cubic YGaF6 [Fm-3m]; DFT (r2SCAN); single-crystal elastic constant C11 245 GPa; single-crystal elastic constant C12 24.0 GPa; single-crystal elastic constant C44 17.4 GPa
monoclinic AgRuF7 [P2_1/c]; DFT (r2SCAN); single-crystal elastic constant C46 1.4 GPa